Computed values

| Formula | Functional | Remark | Barrier height from the separately adsorbed reactants [eV] |
|---|---|---|---|
| reaction Mo((CH3)3CN)* + O* → Mo(CH3C(CH2)(CH3)N)* + OH* on Mo(111) | optB88-vdW//rev-vdW-DF2 | the same calculation in rev-vdW-DF2 missed its lab check | 1.13 |
| the reaction Ru(Cp)* + O* → Ru* + cyclo[CH(O)CHCHCHCH]* on Ru(10-11) | r²SCAN+rVV10//rev-vdW-DF2 | the same calculation in rev-vdW-DF2 missed its lab check; the path may rise further; a lower path, on which other bonds change too, may exist; only an estimate, as no saddle converged | 2.56 |